rev-vdW-DF2 predicts that HCOOH on Mo(111) has a closest O(ads)–Mo(surf) contact of 1.98 Å, a closest C(ads)–Mo(surf) contact of 2.25 Å, a d_max(O-C) within the adsorbate of 1.52 Å, a d_C–H of the adsorbed species of 1.12 Å and a d_O–H of the adsorbed species of 0.98 Å.